Simulation summary

At the r²SCAN+rVV10 level, ScBiSb₂Te₆ (No. 160) shows a directionally averaged hole effective mass (harmonic mean) of 0.284 m_e.
According to GLLB-SC, ZnMgSSe (No. 156) (ε_biax = +2.4% in the (0001) plane, all other strains zero) has a directionally averaged hole effective mass (harmonic mean) of 0.409 m_e.
At the LDA level, B₃N₂P (No. 44) (uniaxial strain ε = -0.8% along [100]) (remark: doubtful) shows a directionally averaged hole effective mass (harmonic mean) of 0.302 m_e.
According to PBEsol, SiO₂ (No. 119) (remark: doubtful) has a directionally averaged hole effective mass (harmonic mean) of 2.041 m_e.
According to LDA, SnCdTl₂Te₄ (No. 121) (uniaxial strain ε = +1.5% along [110]) has a directionally averaged hole effective mass (harmonic mean) of 0.459 m_e.
At the r2SCAN level, ScAlYLaO₆ (No. 146) (remark: doubtful) shows a directionally averaged hole effective mass (harmonic mean) of 1.972 m_e.
At the LDA level, ZnMgO₂ (No. 6) (-1.5% equibiaxial strain in (001)) shows a directionally averaged hole effective mass (harmonic mean) of 1.085 m_e.
According to PBEsol, Zr₂HfO₆ (No. 139) (at a pressure of 6 GPa) (remark: doubtful) has a directionally averaged hole effective mass (harmonic mean) of 0.702 m_e.